Calculated properties

Crystal, Symmetry, System, Method, Remark, Surface energy [J/m²]
(1 1 0)-oriented MnP-type SV surface, -, film 8.3 angstroms in thickness, HSE06, doubtful: it includes the strain energy of another functional's geometry, 1.46
(1 0 0)-oriented monoclinic GaInN3Y surface, P21, film 10.6 angstroms in thickness, PBEsol, -, 1.57
(0 1 0)-oriented orthorhombic Co3Fe4Ni2Pt surface, Amm2, film 7.2 angstroms in thickness, HISS, doubtful: it includes the strain energy of another functional's geometry, 1.54
(1 0 0)-oriented orthorhombic GePtSi2Zr2 surface, Pmn21, film 6.0 angstroms in thickness, PET-OMat-S (machine-learned potential), -, 1.36
MgLaPt4Al2, R-3m, "(11-20) surface, 4.3 Å film", r2SCAN+rVV10, -, 1.58
AuAg2S2, I4/mmm, "(101) surface, 10.8 Å film", LDA, doubtful: it includes the strain energy of another functional's geometry, 0.38
(10-10)-oriented hexagonal FePt2 surface, P-62m, film 19.1 angstroms in thickness, HSE06, doubtful: it includes the strain energy of another functional's geometry, 1.76
(0 0 1)-oriented tetragonal Co4Sn6Y surface, I-42m, film 13.9 angstroms in thickness, r2SCAN+rVV10, doubtful: it includes the strain energy of another functional's geometry, 1.25
(11-20)-oriented rhombohedral Au4In2Sb surface, R-3m, film 7.2 angstroms in thickness, PBEsol, -, 0.62
(0 0 1)-oriented MoSi2-type Al2Os surface, -, film 8.3 angstroms in thickness, PBEsol, -, 2.17
(0 1 0)-oriented monoclinic Au6Mg2Pd surface, C2/m, film 7.9 angstroms in thickness, PBEsol, -, 1.33
SnN2, Pa-3, "(001) surface, 10.2 Å film", PBEsol, -, 1.51
ZrCuSi, Pnma, "(001) surface, 10.8 Å film", r2SCAN+SOC, doubtful: it includes the strain energy of another functional's geometry, 2.39
(11-20)-oriented rhombohedral In2S3 surface, R-3c, film 9.9 angstroms in thickness, PBEsol+D3(BJ), -, 0.87
(11-20)-oriented rhombohedral AuPd3Sn6 surface, R-3m, film 8.8 angstroms in thickness, PET-OMAD-S (machine-learned potential), -, 0.79
Ta8Co, I4/mmm, "(110) surface, 13.5 Å film", EAM (force field), -, 2.05
(10-10)-oriented hexagonal B6Sc2Ti surface, P6/mmm, film 13.9 angstroms in thickness, TM, doubtful: it includes the strain energy of another functional's geometry, 3.36
(1 0 0)-oriented orthorhombic AgGe2Ir surface, Pmn21, film 5.5 angstroms in thickness, optB88-vdW, doubtful: it includes the strain energy of another functional's geometry, 0.94
LiBeN, P21/c, "(001) surface, 11.8 Å film", HISS, doubtful: it includes the strain energy of another functional's geometry, 2.78
(0 0 1)-oriented monoclinic CoO4V surface, C2/m, film 17.8 angstroms in thickness, HSE06, doubtful: it includes the strain energy of another functional's geometry, 0.89
Nb4Ru5Ni, C2/m, "(110) surface, 8.0 Å film", PET-OMat-S (machine-learned potential), -, 2.47
In5Te2SeS2, R-3m, "(11-20) surface, 8.3 Å film", HSE03, doubtful: it includes the strain energy of another functional's geometry, 0.16
(0 0 1)-oriented tetragonal CIn2Ti4 surface, I41/amd, film 6.4 angstroms in thickness, r2SCAN, -, 1.15
(11-20)-oriented rhombohedral Ge4PdPt2 surface, R-3m, film 9.9 angstroms in thickness, AM05, doubtful: it includes the strain energy of another functional's geometry, 1.06